Computed values

* Zr₅Sn₃ (101̄0) (P6₃/mcm): r2SCAN+rVV10 work function φ 4.38 eV
* SrBi₂Te₄ (Pnma): DFT (r2SCAN) V/N 36.3 Å³/atom
* HfZr₂C₂ (C2/c), Znᵢ defect: DFT (r2SCAN) binding energy for single-Zn insertion -1.66 eV, voltage on addition of one Zn atom -0.83 V, relaxation volume Ω_rel of an interstitial zinc atom 14.1 Å3, total magnetic moment of the cell with one extra Zn atom relative to the pristine cell 0.00 Bohr magnetons
* MgSnSb2 (I-42d): r2SCAN+rVV10 formation enthalpy -0.19 eV/atom